formula  space group  case  lab value  method  remark  result
tantalum chromium carbide (Ta2CrC3)  Immm  +1% biaxial strain in the (001) plane  -  PBE  -  density of states within about 0.2 eV of the Fermi level 0.263 states/eV per atom; spin polarisation near the Fermi level -0.61 %; largest spin moment on one atom 2.466 μB
fcc iron  Fm-3m  -  ordered moment 0.7 μB (γ (fcc), for Fe, approximate, metastable γ-Fe at low temperature)  r2SCAN  not the ground state  density of states within about 0.2 eV of the Fermi level 0.792 states/eV per atom; mean Fermi velocity 4.501 10⁵ m/s; spin polarisation near the Fermi level -66.82 %; largest spin moment on one atom 2.925 μB
rock-salt HfN  Fm-3m  -1.5% biaxial strain in the (001) plane  -  SCAN  -  density of states within about 0.2 eV of the Fermi level 0.282 states/eV per atom; mean Fermi velocity 11.47 10⁵ m/s; energy relative to the unstrained cell 11.02 meV/atom; mean in-plane stress, positive in tension -11.13 GPa
Ni-Cu-Sn compound Ni3Cu3Sn2  Pm  -3% uniaxial strain along [100], other dimensions held  -  LDA  -  density of states within about 0.2 eV of the Fermi level 0.434 states/eV per atom; energy relative to the unstrained cell 8.802 meV/atom; uniaxial stress, positive in tension -7.795 GPa